Compound	Symmetry	Theory	Remark	Result
ordered Sn0.2Ge0.8S0.4Te0.6	Cm, #8	HSE06 hybrid DFT	-	computed VBM–CBM gap 0.51 eV
BaCaSbF	P4/nmm	DFT (PBEsol)	-	conduction-band effective mass 0.76 mₑ
Pb2Sn2ZnTe5	P3m1	DFT (PBEsol)	without LO-TO splitting	ω_max(Γ) 184 cm-1
ordered Mg0.5Hg0.5SnP2	I-4, #82	DFT-LDA	-	hole effective mass (harmonic mean over directions) 0.176 mₑ